crystal; space group; system; theory; small-strain shear modulus [GPa]
Co (cobalt); P6₃/mmc; in shear on (11-20) along [0001], other stresses relaxed; PBEsol; 113